Crystal & Space group & Theory & Result \\
\hline
NiRh4Ir7 & P-1 & r2SCAN & average Bader charge of Ni 0.41 e; average Bader charge of Rh 0.07 e; average Bader charge of Ir -0.10 e \\
Sr3Cr2ZrO9 & C2 & HSE06 & theoretical E$_{g}$^dir 2.44 eV \\
YSc$_{5}$Rh$_{6}$ & Cmmm, orthorhombic & r2SCAN & dip position in the reflection spectrum 430 nm; reflectance at the dip 28 % \\
C3H9Al3NO14P3 & Cc & r2SCAN+rVV10 & average Bader charge of N -1.32 e; average Bader charge of H 0.20 e; average Bader charge of Al 2.61 e; average Bader charge of C 0.72 e; average Bader charge of P 3.93 e; average Bader charge of O -1.59 e \\
Tl3NpBr7 & Cm & r2SCAN+rVV10 & hull distance 58 meV atom⁻¹; cohesive energy 3.28 eV atom⁻¹; calculated density 6.32 g/cm^3; formation enthalpy with spin-orbit coupling -1.196 eV atom⁻¹ \\
K$_{2}$Co$_{3}$V$_{2}$O$_{8}$(OH)$_{2}$ & C2/m, monoclinic & r2SCAN+U & total magnetic moment per atom 0.00 μB/atom \\
CsCrTe$_{2}$O$_{8}$ & P$\bar{3}$, trigonal & r2SCAN & conduction-band effective mass parallel to the ab plane 0.59 m_e; electron effective mass along c 1.1 m_e \\
LaBi$_{2}$O$_{6}$ & P$\bar{3}$1m, trigonal & r2SCAN & La-site V$_{zz}$ -1.72 ×10²¹ V/m²; La quadrupolar asymmetry parameter η$_{Q}$ 0.00; magnitude of C$_{Q}$(La) 8.57 MHz; highest-frequency La NQR line 1.84 MHz; Bi-site V$_{zz}$ 12.8 ×10²¹ V/m²; Bi quadrupolar asymmetry parameter η$_{Q}$ 0.00 \\